Calculated properties

We ran r2SCAN+rVV10 on the ligand transfer O* + COCl2 → O-COCl* + Cl*, which hands Cl to a top Si atom (originally bonded to 4 O) on amorphous SiO₂ (1.4 free OH per nm²) (1.45 nm² slab cell) (remark: one patch of a glass that a learned potential made; the site is in a strained three-membered ring; the surface is metastable, as it has a lower form) and found that its Bader charge of the reacting Si atom at the transition state is 3.29 e, its Bader charge of the reacting O atom at the transition state is -1.42 e, its Bader charge of the reacting C atom at the transition state is 1.65 e and its Bader charge of the reacting Cl atom at the transition state is -0.52 e. We ran r2SCAN+rVV10 on the reaction N-SiH(NMe2)2* + N → N-Si(NMe2)2* + NH (hydrogen abstraction by a radical; following N-H* + SiH(NMe2)3 → N-SiH(NMe2)2* + HNMe2; the grafted Si is bonded to one NH of the surface) on (0001) surface of β-Si₃N₄ covered with NH₂ (6.0 nm⁻²) and NH (6.0 nm⁻²) (A_cell = 1.50 nm²) (remark: charges from the smooth valence density) and found that its Bader charge of the reacting Si atom at the transition state is 2.55 e, its Bader charge of the reacting H atom at the transition state is 0.00 e and its Bader charge of the reacting N atom at the transition state is -0.32 e.